According to DFT-r2SCAN, an O atom (bonded to 1 In and 2 Zn; 3.48 Å from the defect) at an O vacancy (charge 0; the missing O was bonded to 1 In and 3 Zn; nearest metals In at 1.6 Å, Zn at 1.8 Å, Zn at 2.2 Å, Zn at 2.6 Å and In at 3.2 Å) in a-InGaZnO$_{4}$ (remark: such values missed their lab check; a learned potential made the glass) has a ¹⁷O C_Q of 2.48 MHz and a quadrupolar asymmetry of 0.32.